DFT results

HSE06 gives a vacancy on the Ga sublattice (V$_\text{Ga}$) in zinc-blende GaAs (F$\bar{4}$3m) (charge -1, spin 1, about C3v symmetry, nucleus: As with 3 Ga at 2.44 to 2.46 Å, with the most spin, mean of 3 alike) (remark: probably depends on the cell's size; the isotropic part lacks core polarization; in a test radical the isotropic part was over 25% off the all-electron value) a ⁷⁵As isotropic hfcc of 204 MHz and an axial component T of the As-75 hyperfine tensor (A∥ = a$_{iso}$ + 2T) of 60.3 MHz.